First-principles data

Cu3Pt2 (space group P-3m1, #164); r2SCAN; free-carrier plasma energy averaged over all directions 3.902 eV; Drude plasma frequency for light polarized in the basal plane 2.959 eV; ωp ∥ c 5.307 eV; product of resistivity and electron mean free path, averaged over directions 15.99 10⁻¹⁶ Ω m²; ρ0λ within the basal plane 19.80 10⁻¹⁶ Ω m²; c-axis resistivity–mean free path product 11.55 10⁻¹⁶ Ω m²
B2 AlIr (space group Pm-3m, #221); PBEsol; free-carrier plasma energy averaged over all directions 4.367 eV; product of resistivity and electron mean free path, averaged over directions 23.18 10⁻¹⁶ Ω m²
rhombohedral antimony, ε_biax = +2% in the (0001) plane; r2SCAN; free-carrier plasma energy averaged over all directions 2.771 eV; Drude plasma frequency for light polarized in the basal plane 3.152 eV; ωp ∥ c 1.777 eV; product of resistivity and electron mean free path, averaged over directions 66.11 10⁻¹⁶ Ω m²; ρ0λ within the basal plane 52.93 10⁻¹⁶ Ω m²; c-axis resistivity–mean free path product 131.6 10⁻¹⁶ Ω m²
WV2 (space group Fd-3m); PBEsol; free-carrier plasma energy averaged over all directions 4.479 eV; product of resistivity and electron mean free path, averaged over directions 11.88 10⁻¹⁶ Ω m²; Poisson's ratio (Hill) 0.323; longitudinal wave speed cL in a polycrystal 5.797 km/s; transverse sound velocity vt of the polycrystalline aggregate 2.962 km/s; Debye temperature ΘD from the average sound velocity 411.7 K
Zn2Nb (space group Fd-3m, #227); PBEsol; free-carrier plasma energy averaged over all directions 3.662 eV; product of resistivity and electron mean free path, averaged over directions 17.25 10⁻¹⁶ Ω m²; Poisson's ratio (Hill) 0.248; longitudinal wave speed cL in a polycrystal 5.816 km/s; transverse sound velocity vt of the polycrystalline aggregate 3.366 km/s; Debye temperature ΘD from the average sound velocity 456.8 K
inverse perovskite InLa3N; PBEsol; free-carrier plasma energy averaged over all directions 3.601 eV; product of resistivity and electron mean free path, averaged over directions 19.02 10⁻¹⁶ Ω m²; Poisson's ratio (Hill) 0.239; longitudinal wave speed cL in a polycrystal 4.357 km/s; transverse sound velocity vt of the polycrystalline aggregate 2.551 km/s; Debye temperature ΘD from the average sound velocity 284.3 K